Computed values

Crystal, Symmetry, System, Functional, Remark, Vacancy trapping energy of interstitial bromine neglecting zero-point energy (positive when trapping is favorable) [eV], "Eb(Br–vacancy) for interstitial Br (positive = bound, incl. r²SCAN ZPE) [eV]"
titanium disilicide, Fddd, "Br trapped at a vacancy of Ti, Br coordinated by 4 Ti and 10 Si, one Si displaced from its lattice site onto the Ti sublattice", r²SCAN+rVV10 on rescaled r²SCAN geometries, not checked against measurements, 2.61, 2.61
Mo, Im-3m, "Br trapped at a vacancy, Br next to 14 Mo", r²SCAN+rVV10 on rescaled r²SCAN geometries, "not checked against measurements; the small cell strains the interstitial, raising its energy", 8.49, 8.53